Computed values

r2SCAN+rVV10 gives near-interface Si dangling bond (back bonds: 2 Si, 1 O) in Al<sub>2</sub>O<sub>3</sub> on Si(001) (0.6 Å into the Si from interface 1, the upper (001) face of Si against Al2O3, total charge 0, reaction: Si-H + NH3 → Si-NH2 + H2) (remark: one path at one site in one model; the bonds that change differ from those named; the products have a lower arrangement; not checked against measurements) an energy of the final state relative to the neutral passivated site alone and NH3 in the gas of 0.38 eV.